formula, method, remark, binding energy of the free neutral atom to the sheet (positive if bound) [eV]
interstitial H inside the layer in free-standing monolayer 1T-PtSe2, r²SCAN+rVV10, not checked against measurements, 1.41
interstitial S inside the layer in free-standing monolayer WS2 (2H) under 4% biaxial tension, r²SCAN+rVV10, the same atoms are lower as another defect; not checked against measurements, -1.60